Computed values

Task: estimate the r²SCAN result for Se at the As position in TaNb5AsP5 in P1, no. 1 (1 out of 4).
Answer: lattice constant a 3.353 Å, lattice constant b 3.359 Å, lattice constant c 17.42 Å, mean distance from the doped site to its 6 nearest neighbours 2.609 Å and change in volume per atom 0.005 %

Task: estimate the r²SCAN result for YAgSSe in P21, no. 4.
Answer: lattice constant a 4.185 Å, lattice constant b 6.661 Å, lattice constant c 6.663 Å, density 5.505 g/cm³, mean distance to the nearest neighbour 2.667 Å and β of the conventional cell 91.05 °

Task: estimate the GGA-PBEsol result for BeAg2GeTe4 in Fmm2.
Answer: lattice constant a 8.387 Å, lattice constant b 8.366 Å, lattice constant c 12.79 Å, density 5.979 g/cm³, mean distance to the nearest neighbour 2.551 Å and mean distance from Ge to its 4 nearest neighbours 2.668 Å

Task: estimate the r²SCAN result for diantimony triselenide in P21/m, no. 11.
Answer: lattice constant a 6.795 Å, lattice constant b 4.024 Å and lattice constant c 10.99 Å